DFT results

At the r²SCAN level, TaPbSeS (C2/m) shows an average DOS within approximately ±0.4 eV of the Fermi level of 0.354 states/eV per atom and an E_mix (ref. TaPbSe2 and TaPbS2, both P63/mmc) of 5.004 meV atom⁻¹.